Simulation summary

one S atom on free-standing monolayer h-BN with a Stone–Wales defect, the two faces of the relaxed defect are inequivalent, one labelled upper | HSE06-D3(BJ) on r2SCAN+rVV10 geometries (remark: r2SCAN+rVV10 missed the one such barrier measured; bonds of the sheet break open; new bonds form within the sheet; leaves out a step that changes one of the sheet's bonds; the atom heals the defect; partly strain, at r2SCAN+rVV10's lattice constant) | energy relative to the free atom (at the transition state for passing through): -2.31 eV | energy relative to an adatom on the pristine sheet (at the transition state for passing through): -1.53 eV
one Br atom on free-standing monolayer h-BN with a single B vacancy whose 3 rim atoms are replaced by O | HSE06-D3(BJ) on r2SCAN+rVV10 geometries (remark: r2SCAN+rVV10 missed the one such barrier measured; bonds of the sheet break open; partly strain, at r2SCAN+rVV10's lattice constant) | energy relative to the free atom (at the transition state for passing through): 4.42 eV | energy relative to ½ Br2 (at the transition state for passing through): 5.57 eV | energy relative to an adatom on the pristine sheet (at the transition state for passing through): 4.84 eV
one Ti atom on free-standing pristine monolayer 1H-WSe2, at 2% biaxial tension | RPBE on r2SCAN+rVV10 geometries (remark: the same calculation in r2SCAN+rVV10 missed its lab check) | energy relative to the free atom (at the transition state for passing through): -0.80 eV
one S atom on free-standing monolayer 1H-WS2 with two S vacancies, one in each face and as close as they can be | r2SCAN+rVV10 (remark: r2SCAN+rVV10 missed the one such barrier measured; bonds of the sheet break open; changing places with one of the sheet's atoms may be far easier) | energy relative to the free atom (at the transition state for passing through): -2.66 eV | energy relative to an adatom on the pristine sheet (at the transition state for passing through): -0.81 eV
lone Cl atom on free-standing monolayer h-BN with a four-atom defect hole consisting of one B site and its three neighbouring sites | rev-vdW-DF2 on r2SCAN+rVV10 geometries (remark: r2SCAN+rVV10 missed the one such barrier measured; bonds of the sheet break open; partly strain, at r2SCAN+rVV10's lattice constant) | energy relative to the free atom (at the transition state for passing through): -1.31 eV | energy relative to ½ Cl2 (at the transition state for passing through): 0.11 eV | energy relative to an adatom on the pristine sheet (at the transition state for passing through): -0.57 eV
single Cd atom on freestanding pristine monolayer 1T-HfS2 | HSE06+rVV10 on r2SCAN+rVV10 geometries (remark: the same calculation in r2SCAN+rVV10 missed its lab check; may not be converged) | energy relative to the free atom (at the transition state for passing through): 4.80 eV
one Se atom on free-standing monolayer 1H-MoS2 with two S vacancies, one in each face and as close as they can be | rev-vdW-DF2 on r2SCAN+rVV10 geometries (remark: r2SCAN+rVV10 missed the one such barrier measured; bonds of the sheet break open; partly strain, at r2SCAN+rVV10's lattice constant) | energy relative to the free atom (at the transition state for passing through): -1.43 eV | energy relative to an adatom on the pristine sheet (at the transition state for passing through): 0.21 eV
one Hf atom on a free-standing 1H-MoTe2 sheet with an O impurity on one Te site of the upper surface | r2SCAN+rVV10 (remark: this method missed its lab check; the top is a crossing of two electronic states; the atom pulls one of the sheet's from its place) | energy relative to the free atom (at the transition state for passing through): -2.01 eV | energy relative to bulk Hf (at the transition state for passing through): 4.68 eV | energy relative to an adatom on the pristine sheet (at the transition state for passing through): 0.14 eV
single P atom on suspended monolayer h-BN with a tetravacancy formed by removing one N and its three nearest neighbours, its 6 edge atoms substituted by O | r2SCAN+rVV10 (remark: r2SCAN+rVV10 missed the one such barrier measured) | energy relative to the free atom (at the transition state for passing through): 1.78 eV | energy relative to an adatom on the pristine sheet (at the transition state for passing through): 1.92 eV
one Re atom on free-standing monolayer 1H-MoSe2 with two neighbouring empty Se columns | HSE06+rVV10 on r2SCAN+rVV10 geometries (remark: the same calculation in r2SCAN+rVV10 missed its lab check; the saddle is unconfirmed) | energy relative to the free atom (at the transition state for passing through): -5.17 eV | energy relative to an adatom on the pristine sheet (at the transition state for passing through): -4.15 eV
one Cl atom on free-standing graphene with a divacancy whose 4 rim atoms are replaced by O | rev-vdW-DF2 on r2SCAN+rVV10 geometries (remark: r2SCAN+rVV10 missed the one such barrier measured; bonds of the sheet break open; partly strain, at r2SCAN+rVV10's lattice constant) | energy relative to the free atom (at the transition state for passing through): 0.68 eV | energy relative to ½ Cl2 (at the transition state for passing through): 2.10 eV | energy relative to an adatom on the pristine sheet (at the transition state for passing through): 1.75 eV
one Se atom on free-standing monolayer h-BN with a four-atom hole (one N and its three neighbours) | rev-vdW-DF2 on r2SCAN+rVV10 geometries (remark: r2SCAN+rVV10 missed the one such barrier measured; bonds of the sheet break open; the top is no saddle, but the path's highest minimum; partly strain, at r2SCAN+rVV10's lattice constant) | energy relative to the free atom (at the transition state for passing through): -5.00 eV | energy relative to an adatom on the pristine sheet (at the transition state for passing through): -4.33 eV
one cesium atom on an unsupported GaSe monolayer with one selenium vacancy on the upper side | r2SCAN+rVV10 (remark: this method missed its lab check; may not be converged) | energy relative to the free atom (at the transition state for passing through): 2.58 eV | energy relative to bulk Cs (at the transition state for passing through): 3.35 eV | energy relative to an adatom on the pristine sheet (at the transition state for passing through): 3.90 eV
one Re atom on free-standing monolayer 1H-WS2 with two neighbouring empty S columns | rev-vdW-DF2 on r2SCAN+rVV10 geometries (remark: the same calculation in r2SCAN+rVV10 missed its lab check) | energy relative to the free atom (at the transition state for passing through): -3.47 eV | energy relative to an adatom on the pristine sheet (at the transition state for passing through): -2.12 eV
one Mn atom on free-standing graphene with a six-atom hole (one ring) whose 6 rim atoms each carry one H | rev-vdW-DF2 on r2SCAN+rVV10 geometries (remark: the same calculation in r2SCAN+rVV10 missed its lab check; the highest hop lies on one face, not in the crossing) | energy relative to the free atom (at the transition state for passing through): 0.77 eV | energy relative to an adatom on the pristine sheet (at the transition state for passing through): 0.97 eV
lone iron adatom on suspended monolayer graphene with a subnanometre one-ring pore (six C atoms removed) whose 6 edge atoms are each capped by one hydrogen atom | rev-vdW-DF2 on r2SCAN+rVV10 geometries (remark: the same calculation in r2SCAN+rVV10 missed its lab check; the top is a crossing of two electronic states) | energy relative to the free atom (at the transition state for passing through): -0.28 eV | energy relative to an adatom on the pristine sheet (at the transition state for passing through): 0.26 eV